DFT results

Formula, System, Theory, Remark, "Calculated mean energy of the lowest spin-majority Mn d level within the gap, measured from the valence-band maximum [eV]", Calculated bottom of the lowest majority-spin Mn d level in the gap (above the valence band edge) [eV], "Calculated lowest majority-spin Mn d defect level in the band gap, top relative to the VBM [eV]", Filling of the lowest spin-majority Mn d state in the bandgap [%], Share on Mn of the lowest majority-spin Mn d level in the gap [%]
"Mn-doped InGaZnO₄ (R3m, 11.1% of Zn sites substituted, 1.4×10²¹ cm⁻³)", "layered Ga/Zn ordering, periodically repeated neutral impurities, r2SCAN lattice of the pure host crystal, spin-orbit coupling not included", TASK on r2SCAN geometries, not checked against measurements; the valence band edge is ill-defined, 0.27, 0.24, 0.30, 100, 68